Computed values

LDA gives VTiCN (P4/mmm, No. 123) an enthalpy of formation of -1.20 eV/atom. PBE predicts that MgZnO2 (R-3m) has an enthalpy of formation of -1.98 eV/atom. LDA gives Sr$_{2}$TeCl$_{2}$ (Ibam, No. 72) (remark: doubtful: it includes the strain energy of another functional's geometry) an enthalpy of formation of -2.10 eV/atom. BLYP gives Ti4V4CN7 (Amm2) (remark: doubtful: it includes the strain energy of another functional's geometry) an enthalpy of formation of -1.19 eV/atom. SevenNet-l3i5 (machine-learned potential) gives CuAuO$_{2}$ (R-3m, No. 166) an enthalpy of formation of -0.05 eV/atom. rSCAN predicts that LaAlNb$_{2}$O$_{8}$ (Cm, No. 8) (remark: doubtful: it includes the strain energy of another functional's geometry) has an enthalpy of formation of -2.99 eV/atom. PW91 gives La$_{2}$MnSiO$_{6}$ (P-1, No. 2) (remark: not the ground state; doubtful: it includes the strain energy of another functional's geometry) an enthalpy of formation of -2.92 eV/atom. PBE gives SrAg$_{4}$PSb (R3m, No. 160) (remark: doubtful: it includes the strain energy of another functional's geometry) an enthalpy of formation of -0.28 eV/atom. PBE predicts that Pb$_{2}$SnZrO$_{6}$ (Fm-3m, No. 225) has an enthalpy of formation of -1.91 eV/atom. PBEsol predicts that LuMg$_{2}$ (Fd-3m, No. 227) has an enthalpy of formation of -0.02 eV/atom. PET-OMAD-S (machine-learned potential) predicts that RbZn4As3 (P4/mmm) has an enthalpy of formation of -0.27 eV/atom. SCAN gives ordered Si$_{0.5}$Ge$_{0.5}$ (P6$_{3}$/mmc, No. 194) (remark: doubtful: it includes the strain energy of another functional's geometry) an enthalpy of formation of 0.44 eV/atom. PBEsol predicts that Ti$_{2}$N$_{2}$O (Cmc2$_{1}$, No. 36) has an enthalpy of formation of -1.90 eV/atom. r2SCAN predicts that Ge7Si (P3m1) (remark: doubtful: it includes the strain energy of another functional's geometry) has an enthalpy of formation of 0.01 eV/atom. optB88-vdW gives B1 YS an enthalpy of formation of -2.36 eV/atom. PBE gives Ge$_{3}$C (P-4m2, No. 115) an enthalpy of formation of 0.53 eV/atom.